First-principles data

Q: What does r2SCAN give for a ZrCrP(210) slab (Pnma) (terminated by P over Zr)?
A: The direction-averaged surface stress (tensile positive) is 1.4 N/m.

Task: estimate the r2SCAN result for a NbCuGa2(111) slab (P4/mmm) (terminated by NbCuGa2 over NbCuGa2).
Answer: direction-averaged surface stress (tensile positive) 2.8 N/m

Task: estimate the r2SCAN result for a BaIn4(112) slab (I4/mmm) (terminated by In over BaIn2).
Answer: direction-averaged surface stress (tensile positive) 1.5 N/m

Q: What does r2SCAN give for a Cu2Ru3O8(42-1) slab (C2/m) (terminated by Cu over Ru3O8)?
A: The direction-averaged surface stress (tensile positive) is 1.5 N/m.

Task: estimate the r2SCAN result for a L12 Mg3In(111) slab (terminated by Mg3In over Mg3In).
Answer: direction-averaged surface stress (tensile positive) 1.2 N/m

Q: What does r2SCAN give for a Ca2FePtO6(10-1) slab (P21/c) (terminated by 2 O over O)?
A: The direction-averaged surface stress (tensile positive) is 0.6 N/m.

Task: estimate the r2SCAN result for a MoRu3(10-11) slab (P63/mmc) (terminated by 2 Ru over MoRu).
Answer: direction-averaged surface stress (tensile positive) 3.4 N/m

Task: estimate the r2SCAN result for a Nb3GaC(130) slab (Cmcm) (terminated by Ga over Nb).
Answer: direction-averaged surface stress (tensile positive) 2.2 N/m

Task: estimate the r2SCAN result for a Zr3SiC(010) slab (Cmcm) (terminated by a half-occupied layer of Si over 2 Zr).
Answer: direction-averaged surface stress (tensile positive) 0.4 N/m

Q: What does r2SCAN+rVV10 give for a simple cubic Po(110) slab (terminated by Po over Po)?
A: The direction-averaged surface stress (tensile positive) is 0.6 N/m.

Q: What does r2SCAN give for a cubic Laves phase GdRh2(100) slab (terminated by a half-occupied layer of Rh over Gd)?
A: The direction-averaged surface stress (tensile positive) is 2.1 N/m.

Q: What does r2SCAN give for a Pd5ZnP(100) slab (P4/mmm) (terminated by a half-occupied layer of Pd2Zn over Pd3P)?
A: The direction-averaged surface stress (tensile positive) is 1.3 N/m.

Task: estimate the r2SCAN result for the (010) surface of Ta7Mo (C2/m) (ending in Ta7Mo over Ta7Mo).
Answer: direction-averaged surface stress (tensile positive) 2.7 N/m

Q: What does r2SCAN give for a NbRuP(001) slab (Pnma) (terminated by Ru over P)?
A: The direction-averaged surface stress (tensile positive) is 3.3 N/m.

Q: What does r2SCAN give for a Pt2B(0001) slab (P63/mmc) (terminated by Pt over B)?
A: The direction-averaged surface stress (tensile positive) is 4.2 N/m.

Q: What does r2SCAN give for a β-Ta(001) slab (P-421m) (terminated by a half-occupied layer of Ta over 11 Ta)?
A: The direction-averaged surface stress (tensile positive) is 3.0 N/m.

Q: What does r2SCAN give for a MnCo3Ga2(001) slab (Cmmm) (terminated by a half-occupied layer of MnGa2 over 3 Co)?
A: The direction-averaged surface stress (tensile positive) is 2.5 N/m.

Task: estimate the r2SCAN result for the (10-11) surface of PrNi5 (P6/mmm) (ending in half a plane of Ni over Ni and PrNi2).
Answer: direction-averaged surface stress (tensile positive) 1.2 N/m

Q: What does r2SCAN give for a Sr3Mg2Cu2As4(01-11) slab (P-3m1) (terminated by Sr (out of SrAs) over Cu, As (out of SrAs) and As)?
A: The direction-averaged surface stress (tensile positive) is 0.0 N/m.

Task: estimate the r2SCAN result for a DyNi2B2(310) slab (C2/c) (terminated by NiB2 over Dy).
Answer: direction-averaged surface stress (tensile positive) 2.2 N/m

Q: What does r2SCAN give for the (001) surface of Cu2HgGeSe2S2 (C2) (ending in half a plane of Hg over Se)?
A: The direction-averaged surface stress (tensile positive) is 0.0 N/m.

Task: estimate the r2SCAN result for the (001) surface of YAg2 (I4/mmm) (ending in Ag over Y).
Answer: direction-averaged surface stress (tensile positive) 1.2 N/m

Q: What does r2SCAN give for a CaPtSi(001) slab (P21/c) (terminated by Si over Ca)?
A: The direction-averaged surface stress (tensile positive) is 1.8 N/m.

Task: estimate the r2SCAN result for the (111) surface of CaRh2B2 (Fddd) (ending in Ca over B).
Answer: direction-averaged surface stress (tensile positive) 1.3 N/m

Task: estimate the r2SCAN+rVV10 result for a SrGaAlTe4(210) slab (P4/nbm) (terminated by Te over Sr (out of SrGaAl), Te, Te, GaAl (out of SrGaAl) and Te).
Answer: direction-averaged surface stress (tensile positive) 0.2 N/m

Q: What does r2SCAN give for a Mo2CoB2(112) slab (Immm) (terminated by B over Mo)?
A: The direction-averaged surface stress (tensile positive) is 3.9 N/m.

Task: estimate the r2SCAN result for a Gd2Tl(10-10) slab (P63/mmc) (terminated by a half-occupied layer of Gd over GdTl).
Answer: direction-averaged surface stress (tensile positive) 0.8 N/m

Q: What does r2SCAN+rVV10 give for a stannite Cu2ZnSiTe4(110) slab (terminated by a half-occupied layer of Cu2Te2 over ZnSiTe2)?
A: The direction-averaged surface stress (tensile positive) is 0.3 N/m.

Task: estimate the r2SCAN result for a CeRu2Si2(103) slab (I4/mmm) (terminated by Ru over Si).
Answer: direction-averaged surface stress (tensile positive) 0.6 N/m

Task: estimate the r2SCAN result for the (100) surface of Pt5SnSi (P4/mmm) (ending in half a plane of Pt2Sn over Pt3Si).
Answer: direction-averaged surface stress (tensile positive) 1.5 N/m

Q: What does r2SCAN give for the (101) surface of TiPt5Ga (P4/mmm) (ending in half a plane of Pt over Pt and Pt)?
A: The direction-averaged surface stress (tensile positive) is 1.8 N/m.

Q: What does r2SCAN give for a BaNb2O3(PO4)2(0001) slab (R-3c) (terminated by a half-occupied layer of Ba over O)?
A: The direction-averaged surface stress (tensile positive) is -0.2 N/m.